DFT results

Compound  Case  Method  Remark  Average phonon-defect scattering rate at 0.5 THz due to force-constant changes only [ns⁻¹]  Average phonon-defect scattering rate at 1 THz due to force-constant changes only [ns⁻¹]  Average phonon-defect scattering rate at 1.5 THz due to force-constant changes only [ns⁻¹]  Average phonon-defect scattering rate at 2 THz due to force-constant changes only [ns⁻¹]  Average phonon-defect scattering rate at 3 THz due to force-constant changes only [ns⁻¹]  Average phonon-defect scattering rate at 4 THz due to force-constant changes only [ns⁻¹]
zinc-blende GeSi  Ge-site N (N_Ge), ordered model, charge state 0, 1 unpaired spin, off-center N after relaxation, defect density 1e20 cm^-3  r2SCAN + T-matrix and Boltzmann transport  this method missed its lab check; leaves out scattering by the defect's spin or reorientation; the real, disordered material conducts heat much less well  0.025  0.46  3.3  21  66  96